First-principles data

ordinary bond between two As atoms in the near-interface region of Al2O3 on (001)-oriented, As-terminated In0.5Ga0.5As, 1.2 Å into In0.5Ga0.5As from its As-terminated (001) underside, which forms interface 2 with Al2O3; HSE (remark: one site in one model; shallow levels aren't counted; a lower state of another sort isn't counted); stable charge across the gap of In0.5Ga0.5As 0.00 e